{"compound": "amorphous Al2O3 with 7.2 OH per nm²", "system": "Cl atom (bonded to Ge; Cl-Ge 2.23 Å) of intact adsorbed GeCl4, coverage 0.90 per nm²", "method": "PBEsol ΔSCF on r2SCAN+rVV10 geometries", "remark": "not checked against measurements; one small patch, and a learned potential made the glass; the surface is metastable, as it has a lower form; a bond of the surface opens", "Cl 2p3/2 core-level shift with respect to Ge-bound Cl in gaseous GeCl4 [eV]": -2.77}
{"compound": "bare Cu2O(111) surface", "system": "Cl atom (in Cl3Hf; bonded to Hf) of the adsorbed product of the step HfCl4 → HfCl3* + Cl*, areal coverage of 0.81 per square nanometer", "method": "PBEsol ΔSCF on r2SCAN+rVV10 geometries", "remark": "not checked against measurements; another termination may be more stable; the surface is metastable, as it has a lower form; the product may have lower forms; less sure, as electrons probably drifted into a level that the hole pulls down", "Cl 2p3/2 core-level shift with respect to Hf-bound Cl in gaseous HfCl4 [eV]": -2.59}
{"compound": "bare (001) surface of monoclinic HfO2", "system": "Cl atom (in BCl2; bonded to B, and to Hf of the surface) of reacted BCl3 (split into BCl2 (on Hf and O) and Cl (on Hf)), areal coverage of 0.95 per square nanometer", "method": "r2SCAN ΔSCF on r2SCAN+rVV10 geometries", "remark": "not checked against measurements; the surface is metastable, as it has a lower form; other products may be lower", "Cl 2p3/2 core-level shift with respect to B-bound Cl in gaseous BCl3 [eV]": -1.68, "Cl 2p3/2 CLS in the initial-state approximation, relative to Cl bonded to B in isolated BCl3 molecules [eV]": -0.10, "final-state contribution to the Cl 2p3/2 core-level shift relative to Cl bonded to B in gas-phase BCl3 [eV]": -1.58}
{"compound": "pristine W(110)", "system": "Cl atom (bonded to Hf) of intact adsorbed HfCl4, areal coverage of 0.88 per square nanometer", "method": "r2SCAN ΔSCF on r2SCAN+rVV10 geometries", "remark": "not checked against measurements; a charge-transfer final state, so the main line may lie higher", "Cl 2p3/2 binding energy shift relative to Cl bonded to Hf in gas-phase HfCl4 (work function of the adsorbate-free surface added) [eV]": -2.98, "final-state contribution to the Cl 2p3/2 core-level shift relative to Cl bonded to Hf in gas-phase HfCl4, with the work function of the adsorbate-free surface added [eV]": -2.02}
{"compound": "bare RuAl(110) surface", "system": "Cl atom (bonded to Si) of intact adsorbed SiMeCl3, areal coverage of 1.00 per square nanometer", "method": "RPBE ΔSCF on r2SCAN+rVV10 geometries", "remark": "not checked against measurements; at best metastable, as a reacted form is lower; the hole is probably overscreened in this small cell; a charge-transfer final state, so the main line may lie higher", "core-level Cl 2p3/2 binding-energy shift (relative to Cl bonded to Si in gaseous SiMeCl3, after adding the adsorbate-free surface's work function) [eV]": -0.93}
{"compound": "Si0.5Ge0.5(100) with every Si–Ge dimer saturated by OH (on Si) and H (on Ge), adjacent dimers in a row oppositely oriented", "system": "Cl atom (in ClMoO2; bonded to Mo) of the adsorbed product of the step O-H* + MoO2Cl2 → O-MoO2Cl* + HCl, areal coverage of 0.82 per square nanometer", "method": "HSE06 ΔSCF on r2SCAN+rVV10 geometries", "remark": "not checked against measurements; one random arrangement of the alloy; the product may have lower forms; less sure, as electrons probably drifted into a level that the hole pulls down", "Cl 2p3/2 core-level shift with respect to Mo-bound Cl in gaseous MoO2Cl2 [eV]": -2.15}
{"compound": "bare InP(110) surface", "system": "Cl atom (bonded to In of the surface) of the adsorbed product of the step HfCl4 → HfCl3* + Cl*, areal coverage of 0.68 per square nanometer", "method": "PBEsol ΔSCF on r2SCAN+rVV10 geometries", "remark": "not checked against measurements; the product may have lower forms", "Cl 2p3/2 core-level shift with respect to Hf-bound Cl in gaseous HfCl4 [eV]": -3.55}
{"compound": "pristine Ir(111)", "system": "Cl atom (in Cl3Hf; bonded to Hf, and to Ir of the surface) of the adsorbed product of the step HfCl4 → HfCl3* + Cl*, areal coverage of 0.98 per square nanometer", "method": "PBEsol ΔSCF on r2SCAN+rVV10 geometries", "remark": "not checked against measurements; the product may have lower forms", "Cl 2p3/2 binding energy shift relative to Cl bonded to Hf in gas-phase HfCl4 (work function of the adsorbate-free surface added) [eV]": -1.74}
{"compound": "pristine Co(0001)", "system": "Cl atom (bonded to Mo) of intact adsorbed MoO2Cl2, areal coverage of 1.19 per square nanometer", "method": "RPBE ΔSCF on r2SCAN+rVV10 geometries", "remark": "not checked against measurements; partly dissociated, with a bond stretched by over 18%; at best metastable, as a reacted form is lower", "Cl 2p3/2 binding energy shift relative to Cl bonded to Mo in gas-phase MoO2Cl2 (work function of the adsorbate-free surface added) [eV]": -3.54}
{"compound": "O-precovered Ru(0001) (0.25 ML, hcp sites, 2×2)", "system": "Cl atom (bonded to Si; one of 3 alike) of intact adsorbed SiCl4, areal coverage of 0.99 per square nanometer", "method": "r2SCAN ΔSCF on r2SCAN+rVV10 geometries", "remark": "not checked against measurements; at best metastable, as a reacted form is lower", "Cl 2p3/2 binding energy shift relative to Cl bonded to Si in gas-phase SiCl4 (work function of the adsorbate-free surface added) [eV]": -1.05, "Cl 2p3/2 XPS shift due to initial-state effects, relative to Si-bound Cl in SiCl4 vapor, after adding the work function of the surface without adsorbate [eV]": 0.69, "final-state contribution to the Cl 2p3/2 core-level shift relative to Cl bonded to Si in gas-phase SiCl4, with the work function of the adsorbate-free surface added [eV]": -1.74}
{"compound": "clean Si(100)-p(2×2) with buckled dimers", "system": "Cl atom (in CH3AlCl; bonded to Al) of reacted AlMe2Cl (split into CH3AlCl (on Si) and CH3 (on Si)), areal coverage of 0.85 per square nanometer", "method": "PBEsol ΔSCF on r2SCAN+rVV10 geometries", "remark": "not checked against measurements; other products may be lower", "core-level Cl 2p3/2 binding-energy shift (relative to Cl bonded to Al in gaseous AlMe2Cl) [eV]": -2.00}
{"compound": "bare wurtzite ZnO(10-10)", "system": "Cl atom (bonded to 3 Zn of the surface) of the adsorbed product of the step MoO2Cl* → MoO2* + Cl* (earlier: MoO2Cl2 dissociates at its bond to Cl), coverage 0.75 per nm²", "method": "r2SCAN ΔSCF on r2SCAN+rVV10 geometries", "remark": "not checked against measurements; the product may have lower forms", "Cl 2p3/2 core-level shift with respect to Mo-bound Cl in gaseous MoO2Cl2 [eV]": -2.07, "Cl 2p3/2 CLS in the initial-state approximation, relative to Cl bonded to Mo in isolated MoO2Cl2 molecules [eV]": -0.63, "final-state contribution to the Cl 2p3/2 core-level shift relative to Cl bonded to Mo in gas-phase MoO2Cl2 [eV]": -1.44}